Computed values

According to PET-MAD-S 1.6 (machine-learned potential), Ga2AsCl (space group #31) has a bulk modulus of 30 GPa.
At the DFT-PBE level, Li2ClF (space group #123) (+3% axial strain along [100] at fixed cross-section) (remark: without LO-TO splitting) shows a top optical phonon of 474 cm⁻¹.
At the PET-OMat-S (machine-learned potential) level, Co7Ge2Si2 (space group #156) shows a shear modulus (Hill average) of 54.75 GPa, a Young's modulus (Hill average) of 148.5 GPa, an elastic constant C11 of 297.9 GPa, an elastic constant C12 of 180.2 GPa, an elastic constant C13 of 109.0 GPa and an elastic constant C33 of 211.6 GPa.
At the EAM (force field) level, NiPtAg2Au4 (space group P4/mmm) shows a lowest optical phonon at the zone centre (negative if imaginary) of -38.37 cm⁻¹.